DFT results

## ordered Na<sub>0.5</sub>Li<sub>0.5</sub>NbO<sub>2</sub> (P-3m1)
r2SCAN results
root-mean-square displacement of sodium along the c axis at 298 K: 0.076 Å
root mean square atomic displacement (Na, ⊥ c, 298 K): 0.083 Å
root-mean-square displacement of lithium along the c axis at 298 K: 0.101 Å
root mean square atomic displacement (Li, ⊥ c, 298 K): 0.123 Å
root-mean-square displacement of niobium along the c axis at 298 K: 0.049 Å
root mean square atomic displacement (Nb, ⊥ c, 298 K): 0.044 Å

## Ca<sub>3</sub>Mg<sub>2</sub>Fe(CO<sub>3</sub>)<sub>6</sub> (P-1)
r²SCAN+U results
RMS atomic displacement (Fe, a axis, 298 K): 0.080 Å
√⟨u_b²⟩ of Fe at 298 K: 0.084 Å
root-mean-square displacement of iron along the c axis at 298 K: 0.082 Å
RMS atomic displacement (C, a axis, 298 K): 0.079 Å
√⟨u_b²⟩ of C at 298 K: 0.084 Å
root-mean-square displacement of carbon along the c axis at 298 K: 0.082 Å

## MgTiNi2Bi2 (I-42d)
r2SCAN results
root-mean-square displacement of bismuth along the c axis at 298 K: 0.073 Å
root mean square atomic displacement (Bi, ⊥ c, 298 K): 0.072 Å

## La<sub>7</sub>Rh<sub>3</sub> (P6<sub>3</sub>mc)
r2SCAN results
root-mean-square displacement of lanthanum along the c axis at 298 K: 0.128 Å
root mean square atomic displacement (La, ⊥ c, 298 K): 0.129 Å
root-mean-square displacement of rhodium along the c axis at 298 K: 0.159 Å
root mean square atomic displacement (Rh, ⊥ c, 298 K): 0.144 Å

## LiMnO<sub>4</sub> (Cmcm)
r2SCAN results
RMS atomic displacement (Li, a axis, 298 K): 0.146 Å
√⟨u_b²⟩ of Li at 298 K: 0.137 Å
root-mean-square displacement of lithium along the c axis at 298 K: 0.142 Å
RMS atomic displacement (Mn, a axis, 298 K): 0.089 Å
√⟨u_b²⟩ of Mn at 298 K: 0.097 Å
root-mean-square displacement of manganese along the c axis at 298 K: 0.107 Å

## Zr<sub>5</sub>Ga<sub>2</sub>C<sub>3</sub> (R-3m)
r2SCAN results
root-mean-square displacement of zirconium along the c axis at 298 K: 0.060 Å
root mean square atomic displacement (Zr, ⊥ c, 298 K): 0.054 Å
root-mean-square displacement of gallium along the c axis at 298 K: 0.063 Å
root mean square atomic displacement (Ga, ⊥ c, 298 K): 0.160 Å
root-mean-square displacement of carbon along the c axis at 298 K: 0.071 Å
root mean square atomic displacement (C, ⊥ c, 298 K): 0.062 Å

## Mn<sub>3</sub>In<sub>2</sub>Cl<sub>8</sub> (C2/m)
r²SCAN+U+rVV10 results
RMS atomic displacement (Mn, a axis, 298 K): 0.180 Å
√⟨u_b²⟩ of Mn at 298 K: 0.141 Å
root-mean-square displacement of manganese along the c axis at 298 K: 0.137 Å
RMS atomic displacement (In, a axis, 298 K): 0.200 Å
√⟨u_b²⟩ of In at 298 K: 0.208 Å
root-mean-square displacement of indium along the c axis at 298 K: 0.197 Å

## Y<sub>3</sub>In<sub>3</sub>ZrTe<sub>8</sub> (R-3m)
r²SCAN+rVV10 results
root-mean-square displacement of tellurium along the c axis at 298 K: 0.110 Å
root mean square atomic displacement (Te, ⊥ c, 298 K): 0.104 Å